Simulation summary

With rVV10, we obtain for the point defect Nb_Sb in rhombohedral SnSb₂Te₄ (space group #166) (sublattice concentration 1/8) a substitution energy E_sub of 0.34 eV.

Calculations on the point defect Bi_Sn (site 2 of 4) in triclinic Sn₄GeSi₇ (space group #1) (sublattice concentration 1/12) with MACE-MPA-0 (machine-learned potential) yield a substitution energy E_sub of 0.42 eV.

With LDA, we obtain for the point defect Mn_Ti (14-fold site) in tetragonal Ti₅Ni₃ (space group #123) (sublattice concentration 1/20) (remark: doubtful: it includes the strain energy of another functional's geometry) a substitution energy E_sub of 0.35 eV.

With PBEsol+D3, we obtain for the point defect As_S in orthorhombic ordered CdS₀.₂₅Se₀.₇₅ (space group #25) (sublattice concentration 1/4) (remark: doubtful: it includes the strain energy of another functional's geometry) a substitution energy E_sub of 2.56 eV.

With r2SCAN+SOC, we obtain for Cu substituting for Pd in W2Ir9Pd (space group P4/mmm) (1 in 4) (remark: doubtful: it includes the strain energy of another functional's geometry) a substitution energy E_sub of -0.07 eV.

Calculations on Sb substituting for Te (site 2 of 4) in a sheet of TaMoTe4 (1 in 24) with LDA (remark: doubtful: it includes the strain energy of another functional's geometry) yield a substitution energy E_sub of 0.94 eV.

With PBEsol, we obtain for the point defect Ni_Zn (8-fold site) in orthorhombic Ca₅Zn₃ (space group #69) (sublattice concentration 1/12) (remark: doubtful) a substitution energy E_sub of 0.63 eV.

With PBEsol, we obtain for the point defect Na_Cu (site 2 of 2) in tetragonal Cu₂ZnSnS₄ (space group #82) (sublattice concentration 1/8) a substitution energy E_sub of -0.81 eV.

With PET-OMat-S (machine-learned potential), we obtain for the point defect W_In in rhombohedral AgInSe₂ (space group #166) (sublattice concentration 1/7) a substitution energy E_sub of 1.83 eV.

Calculations on As substituting for Si in V5Si3 (space group P63/mcm) (1 in 12) with PBEsol yield a substitution energy E_sub of 0.10 eV.

With r2SCAN, we obtain for In substituting for Pd (site 1 of 4) in VPd9Al2 (space group P4/mmm) (1 in 36) a substitution energy E_sub of -1.02 eV.

Calculations on Ti substituting for Ta in 1T-TaS2 (space group P-3m1) (1 in 9) with HSE06+D3(BJ) yield a substitution energy E_sub of -1.04 eV.

With PET-OMat-S (machine-learned potential), we obtain for the point defect Ga_Ru in L21 NbRu₂Al (sublattice concentration 1/16) a substitution energy E_sub of 1.76 eV.

With r2SCAN+D3(BJ), we obtain for the point defect Ta_Ti in MAX-phase Ti₂GaN (sublattice concentration 1/16) a substitution energy E_sub of 1.14 eV.

Calculations on the point defect Co_Ni in cubic ScNi₄Ga (space group #216) (sublattice concentration 1/16) with OFR2 (remark: doubtful: it includes the strain energy of another functional's geometry) yield a substitution energy E_sub of 0.41 eV.

Calculations on the point defect Ni_Pt (site 2 of 4) in trigonal CaY₃Pt₈ (space group #156) (sublattice concentration 1/24) with r2SCAN+rVV10 yield a substitution energy E_sub of 0.79 eV.

Calculations on the point defect Pt_Ru in tetragonal TiRu₄Al₃ (space group #139) (sublattice concentration 1/16) with HSE06 yield a substitution energy E_sub of -1.78 eV.

Calculations on the point defect Zn_Ag (6-fold site) in triclinic BaAg₂Bi₂ (space group #2) (sublattice concentration 1/12) with MACE-MPA-0 (machine-learned potential) yield a substitution energy E_sub of 0.04 eV.

Calculations on the point defect O_N (site 3 of 3) in orthorhombic ordered In₀.₆Ga₀.₄N (space group #44) (sublattice concentration 1/15) with HSE06 (remark: doubtful: it includes the strain energy of another functional's geometry) yield a substitution energy E_sub of -1.89 eV.

With r2SCAN, we obtain for the point defect Mg_S (site 1 of 3) in triclinic Cu₂C₃S₃ (space group #2) (sublattice concentration 1/12) a substitution energy E_sub of 0.84 eV.

Calculations on the point defect Ta_Zr in orthorhombic ordered Zr₀.₅Ti₀.₅MoSi₂ (space group #25) (sublattice concentration 1/4) with HSE06 (remark: doubtful: it includes the strain energy of another functional's geometry) yield a substitution energy E_sub of 0.04 eV.

With PBEsol, we obtain for Sr substituting for La in La3CSb (space group Pm-3m) (1 in 24) a substitution energy E_sub of 0.44 eV.

With r2SCAN, we obtain for Pb substituting for Al in Ti3Al (space group I4/mmm) (1 in 9) a substitution energy E_sub of 0.62 eV.

With r2SCAN+rVV10, we obtain for Mg substituting for Sn in Ag2ZnSnS4 (space group I-42m) (1 in 4) (remark: doubtful: it includes the strain energy of another functional's geometry) a substitution energy E_sub of -0.53 eV.

With r2SCAN+SOC, we obtain for Cd substituting for Zn in BaLaZn2Si2 (space group P-3m1) (1 in 8) a substitution energy E_sub of 0.38 eV.

With HSE06, we obtain for the point defect Cr_V in orthorhombic SrV₂O₅ (space group #59) (sublattice concentration 1/8) a substitution energy E_sub of 2.67 eV.

Calculations on Te substituting for Se (site 2 of 2) in InGa5Se2S4 (space group Cm) (1 in 6) with rVV10 yield a substitution energy E_sub of 0.62 eV.

Calculations on Mg substituting for In in InSnSb2 (space group R-3m) (1 in 7) with SOGGA (remark: doubtful: it includes the strain energy of another functional's geometry) yield a substitution energy E_sub of -0.19 eV.

With r2SCAN, we obtain for the point defect Zn_Cu in tetragonal TiCuAl (space group #107) (sublattice concentration 1/9) a substitution energy E_sub of 0.09 eV.

With vdW-DF-cx, we obtain for Rh substituting for Sc in ScAlO3 perovskite (space group Pnma) (1 in 8) (remark: doubtful: it includes the strain energy of another functional's geometry) a substitution energy E_sub of 8.63 eV.

With MS-PBEl, we obtain for the point defect Cl_Se (site 1 of 2) in rhombohedral Sc₈As₃PSe₄ (space group #166) (sublattice concentration 1/8) (remark: doubtful: it includes the strain energy of another functional's geometry) a substitution energy E_sub of 0.84 eV.

Calculations on Bi substituting for Hf (13-fold site) in Hf3Te2 (space group I4/mmm) (1 in 15) with OFR2 (remark: doubtful: it includes the strain energy of another functional's geometry) yield a substitution energy E_sub of 1.39 eV.